Simulation summary

We ran r2SCAN+rVV10 on rhombohedral ZrPa3K4Te8 (R-3m) and found that its ⟨q_Bader⟩(K) is 0.78 e, its ⟨q_Bader⟩(Pa) is 1.75 e, its ⟨q_Bader⟩(Zr) is 1.53 e and its ⟨q_Bader⟩(Te) is -1.24 e.
When tetragonal CuAg2GeSe4 (I-4) is calculated with r²SCAN, the ⟨q_Bader⟩(Ag) is 0.35 e, the ⟨q_Bader⟩(Cu) is 0.48 e, the ⟨q_Bader⟩(Ge) is 0.98 e and the ⟨q_Bader⟩(Se) is -0.54 e.
We ran r²SCAN on tetragonal CdCe2N2Te2 (P42/nmc) and found that its ⟨q_Bader⟩(Ce) is 1.98 e, its ⟨q_Bader⟩(Cd) is 0.60 e, its ⟨q_Bader⟩(N) is -1.44 e and its ⟨q_Bader⟩(Te) is -0.85 e.
When monoclinic Sn2In2Au3 (C2/m) is calculated with r²SCAN, the ⟨q_Bader⟩(Au) is -0.82 e, the ⟨q_Bader⟩(In) is 0.54 e and the ⟨q_Bader⟩(Sn) is 0.68 e.
When tetragonal Ag4RhLa5 (P4/mmm) is calculated with r²SCAN, the ⟨q_Bader⟩(La) is 1.31 e, the ⟨q_Bader⟩(Rh) is -1.56 e and the ⟨q_Bader⟩(Ag) is -1.25 e.
When monoclinic CrSrF4 (C2/c) is calculated with r2SCAN+U, the ⟨q_Bader⟩(Sr) is 1.73 e, the ⟨q_Bader⟩(Cr) is 1.58 e and the ⟨q_Bader⟩(F) is -0.83 e.
When orthorhombic AgNTe2 (Cmmm) is calculated with r2SCAN+rVV10, the ⟨q_Bader⟩(Ag) is 0.15 e, the ⟨q_Bader⟩(N) is -0.03 e and the ⟨q_Bader⟩(Te) is -0.06 e.
When monoclinic Zn2PdLa8 (C2/m) is calculated with r²SCAN, the ⟨q_Bader⟩(La) is 0.65 e, the ⟨q_Bader⟩(Pd) is -1.98 e and the ⟨q_Bader⟩(Zn) is -1.59 e.
When tetragonal Ir6CoMn (P4/mmm) is calculated with r²SCAN, the ⟨q_Bader⟩(Mn) is 1.02 e, the ⟨q_Bader⟩(Co) is 0.63 e and the ⟨q_Bader⟩(Ir) is -0.28 e.
When monoclinic AuSc4AsSe2 (P2/m) is calculated with r²SCAN, the ⟨q_Bader⟩(Sc) is 1.64 e, the ⟨q_Bader⟩(Au) is -1.82 e, the ⟨q_Bader⟩(As) is -1.80 e and the ⟨q_Bader⟩(Se) is -1.47 e.
When tetragonal InLa4Sb2 (I-42d) is calculated with r2SCAN+rVV10, the ⟨q_Bader⟩(La) is 1.31 e, the ⟨q_Bader⟩(In) is -1.78 e and the ⟨q_Bader⟩(Sb) is -1.73 e.
When rhombohedral IrAg2TlCl6 (R-3) is calculated with r2SCAN+rVV10, the ⟨q_Bader⟩(Tl) is 0.75 e, the ⟨q_Bader⟩(Ag) is 0.59 e, the ⟨q_Bader⟩(Ir) is 1.06 e and the ⟨q_Bader⟩(Cl) is -0.50 e.
When tetragonal PtRhYCa (P4mm) is calculated with r²SCAN, the ⟨q_Bader⟩(Ca) is 1.34 e, the ⟨q_Bader⟩(Y) is 1.67 e, the ⟨q_Bader⟩(Rh) is -1.46 e and the ⟨q_Bader⟩(Pt) is -1.55 e.
When Sr2FeGa3 (P63/mmc) is calculated with r²SCAN, the ⟨q_Bader⟩(Sr) is 1.27 e, the ⟨q_Bader⟩(Fe) is -0.20 e and the ⟨q_Bader⟩(Ga) is -0.78 e.
We ran r2SCAN+rVV10 on monoclinic PaSm2Rb2Te6 (C2/m) and found that its ⟨q_Bader⟩(Rb) is 0.80 e, its ⟨q_Bader⟩(Sm) is 1.77 e, its ⟨q_Bader⟩(Pa) is 1.93 e and its ⟨q_Bader⟩(Te) is -1.18 e.
When C14H13ClN2PdS (P-1) is calculated with r2SCAN+rVV10, the ⟨q_Bader⟩(N) is -0.58 e, the ⟨q_Bader⟩(H) is 0.06 e, the ⟨q_Bader⟩(Pd) is 0.57 e, the ⟨q_Bader⟩(C) is 0.02 e, the ⟨q_Bader⟩(S) is 0.11 e and the ⟨q_Bader⟩(Cl) is -0.60 e.
When rhombohedral In2Zn3Te6 (R3) is calculated with r2SCAN+rVV10, the ⟨q_Bader⟩(Zn) is 0.58 e, the ⟨q_Bader⟩(In) is 0.82 e and the ⟨q_Bader⟩(Te) is -0.56 e.
We ran r²SCAN on Cs2Li2GeO4 (P-1) and found that its ⟨q_Bader⟩(Cs) is 0.83 e, its ⟨q_Bader⟩(Li) is 0.89 e, its ⟨q_Bader⟩(Ge) is 2.34 e and its ⟨q_Bader⟩(O) is -1.45 e.
When monoclinic Pt(NH3)2(OH)Cl·H2O (P21/c) is calculated with r2SCAN+rVV10, the ⟨q_Bader⟩(N) is -1.09 e, the ⟨q_Bader⟩(H) is 0.50 e, the ⟨q_Bader⟩(Pt) is 0.71 e, the ⟨q_Bader⟩(O) is -1.23 e and the ⟨q_Bader⟩(Cl) is -0.57 e.
When tetragonal Al2Mg2La (I4/mmm) is calculated with r²SCAN, the ⟨q_Bader⟩(La) is 1.35 e, the ⟨q_Bader⟩(Mg) is 1.36 e and the ⟨q_Bader⟩(Al) is -2.04 e.
When orthorhombic CoZrGe3 (Pbcm) is calculated with r²SCAN, the ⟨q_Bader⟩(Zr) is 1.53 e, the ⟨q_Bader⟩(Co) is -0.28 e and the ⟨q_Bader⟩(Ge) is -0.42 e.
When C3H9Cl2PPt (P21/c) is calculated with r2SCAN+rVV10, the ⟨q_Bader⟩(Pt) is 0.29 e, the ⟨q_Bader⟩(C) is -0.73 e, the ⟨q_Bader⟩(P) is 2.20 e, the ⟨q_Bader⟩(H) is 0.07 e and the ⟨q_Bader⟩(Cl) is -0.48 e.
When orthorhombic Be4Si2O9H2 (Cmc21) is calculated with r²SCAN, the ⟨q_Bader⟩(Be) is 1.77 e, the ⟨q_Bader⟩(H) is 0.60 e, the ⟨q_Bader⟩(Si) is 3.34 e and the ⟨q_Bader⟩(O) is -1.66 e.
When orthorhombic ThBa2O4 (Pbam) is calculated with r²SCAN, the ⟨q_Bader⟩(Ba) is 1.53 e, the ⟨q_Bader⟩(Th) is 2.66 e and the ⟨q_Bader⟩(O) is -1.43 e.